{"compound": "Rb2SnP2", "space_group": "Ibam", "method": "HSE06", "cell volume per atom [Å³ per atom]": 34.3}
{"compound": "CaBi2Se4", "space_group": "P2/m", "system": "(10-2) facet", "method": "r²SCAN", "remark": "may be polar", "γ_surf [J m-2]": 0.67}
{"compound": "Pr2Au5Zn5", "space_group": "Pmmm", "method": "r2SCAN+rVV10", "compression modulus [GPa]": 113}
{"compound": "Sc4SbS3", "space_group": "P63/mmc", "method": "r²SCAN", "ρ [g cm⁻³]": 4.26, "decomposition energy (negative if stable) [meV atom⁻¹]": 33, "cohesive energy per atom [eV per atom]": 5.28, "N(E_F) [per eV per atom]": 0.55}
{"compound": "Sr3Si4", "space_group": "Immm", "method": "r²SCAN", "compression modulus [GPa]": 53}
{"compound": "Bi2In4Te9", "space_group": "P21/m", "method": "HSE06+D3", "calculated energy gap [eV]": 0.86}
{"compound": "Hf4ZnN2", "space_group": "P63/mmc", "method": "r²SCAN", "remark": "with most of the surface rearranged", "Wulff-averaged surface energy [J m-2]": 1.943, "surface area fraction of the dominant form on the equilibrium crystal shape [%]": 28, "Wulff shape flatness": 1, "particle elongation (Gibbs–Wulff construction)": 1.08, "Wulff crystal sphericity": 0.94, "formation energy at a particle size of 5 nm [eV per atom]": -0.939}
{"compound": "CrOF", "space_group": "Pmmn", "method": "HSE06", "calculated minimum direct band gap [eV]": 4.09}
{"compound": "Al4SnBi2Te", "space_group": "I-42m", "method": "an optimally tuned hybrid (PBE-based)", "tuned short-range exact-exchange admixture [%]": 29.3, "position variance ⟨r²⟩ − ⟨r⟩² of the tuning Wannier function [Å²]": 4.35}
{"compound": "TaBe", "space_group": "Cmcm", "system": "(130) facet", "method": "r²SCAN", "work function Φ [eV]": 4.74}
{"compound": "Mg3HgTe4", "space_group": "I-42m", "method": "HSE06", "calculated minimum direct band gap [eV]": 2.30, "calculated E_g (with SOC) [eV]": 2.01}
{"compound": "Ag2InAlTe4", "space_group": "I-4", "method": "r2SCAN+rVV10", "lowest E_f (antisite pair) [eV]": 0.06}
{"compound": "MnRhBi3", "space_group": "Cmmm", "system": "scheme: MBD-FI, parts: layers", "method": "HSE06 without dispersion (on r2SCAN+rVV10's structures)", "exfoliation energy per unit area from dispersion-uncorrected HSE06 [meV/Å²]": 9.5}
{"compound": "MgGa2SnN4", "space_group": "I-42m", "system": "(112) facet", "method": "r2SCAN+rVV10", "remark": "may be polar", "γ_surf [J m-2]": 2.25}
{"compound": "elpasolite Cs2NaGdBr6", "method": "r2SCAN+U ΔSCF, scaled to measurement", "estimated lowest 4f→5d absorption energy of Ce³⁺ [eV]": 3.46}
{"compound": "half-Heusler TiNiSn", "space_group": "F-43m", "method": "r2SCAN+rVV10", "ρ [g cm⁻³]": 7.34, "decomposition energy (negative if stable) [meV atom⁻¹]": -135, "cohesive energy per atom [eV per atom]": 5.03, "experiment": "density 7.14 g/cm³ (AgAsMg type, powder, X-ray density)"}
{"compound": "Hf3Te2", "space_group": "I4/mmm", "method": "r2SCAN+D4", "ΔE_f [eV per atom]": -0.70}
{"compound": "Rh2Pd3", "space_group": "R-3m", "system": "pH: 0", "method": "r²SCAN", "r²SCAN electrosorption potential of OH [V]": 0.64, "electrosorption valency γ(OH) computed with the r2SCAN functional": -1.1}
{"compound": "argyrodite-type Cu7PS6", "space_group": "P213", "method": "HSE06", "calculated minimum direct band gap [eV]": 2.08, "ρ [g cm⁻³]": 4.85, "decomposition energy (negative if stable) [meV atom⁻¹]": 24}
{"compound": "Hg3In2Te6", "space_group": "C2", "method": "r2SCAN+rVV10", "ρ [g cm⁻³]": 6.95, "decomposition energy (negative if stable) [meV atom⁻¹]": 2, "cohesive energy per atom [eV per atom]": 2.35}
{"compound": "MgHgCd2Te4", "space_group": "I-4", "method": "r2SCAN+rVV10", "ΔE_f [eV per atom]": -0.55}
{"compound": "CaCu2O4", "space_group": "I41/a", "method": "the study of doping limits (r2SCAN, against HSE06's band edges)", "n-type doping limit below the conduction band minimum [eV]": -1.551, "p-type pinning level E_pin − E_VBM [eV]": 0.57}
{"compound": "K8NaAg7Bi8Cl40", "space_group": "C2", "system": "(11-2) facet", "method": "r²SCAN", "γ_surf [J m-2]": 0.12}
{"compound": "CoGa4Al", "space_group": "I4/mcm", "method": "r²SCAN", "magnetic moment [μB/atom]": 0.00}